First-principles data

| formula | space group | theory | formation energy per atom [eV per atom] |
|---|---|---|---|
| Bi4 Se1 Te5 | R-3m | r2SCAN+rVV10 | -0.30 |
| Ga1 In2 N4 Y1 | Pm | DFT (PBEsol) | -0.48 |
| TaNb3W2C3 | P3m1 | r2SCAN+rVV10+SOC | -0.46 |
| Ag2 Ba1 Se1 Te1 | P3m1 | DFT (PBEsol) | -0.80 |